Simulation summary

r²SCAN+rVV10 gives tetragonal Ca3Cr2O4Br2 (#139) a magnetic moment of 0.00 μB per atom. r2SCAN meta-GGA gives rhombohedral Th2Co12Ni5 (#166) a magnetic moment of 1.15 μB per atom. r2SCAN meta-GGA gives hexagonal LaCuSi (#187) a ΔHf of -0.66 eV per atom. r2SCAN meta-GGA predicts that rock-salt VN (Fm-3m) has a maximum local moment m_max of 1.05 μB, a magnetisation μ0M of 0.00 T, a Fermi-level spin polarization magnitude of 0.0 % and an energy of the lowest non-ferromagnetic order relative to the ferromagnetic state of -141 meV per magnetic atom. r2SCAN meta-GGA gives hexagonal Mg3Cd5B4 (#187) a bulk modulus B of 85 GPa. r2SCAN meta-GGA predicts that rhombohedral Mn3MoO6 (#146) has a ΔHf of -2.04 eV per atom. r2SCAN meta-GGA predicts that rhombohedral ReOs8Ir (#160) has a modulus of elasticity in shear of 260 GPa and a Young modulus of 648 GPa. r2SCAN meta-GGA gives β-Li3PO4 (gap: HSE06, wavelength: 589, thickness: 500) a computed Kane energy EP of the lowest direct interband transition of 0.00 eV. r²SCANh gives Na2PdH4 (P4/mmm) a computed bandgap energy of 1.28 eV. r2SCAN meta-GGA gives SrAs2S4 (P1) a ΔHf of -0.79 eV per atom. r2SCAN meta-GGA predicts that orthorhombic LiCuGe (#63) has a magnetic moment of 0.00 μB per atom. r²SCAN+rVV10 gives rhombohedral Bi2Se3 (#166) a D_calc of 7.48 g/cc, a formation energy with respect to competing phases of -72 meV per atom and a cohesive energy of 3.08 eV per atom. Experimentally, it has a density of 7.67 g/cm³ and a cohesive energy of 2.62 eV per atom (heats of formation).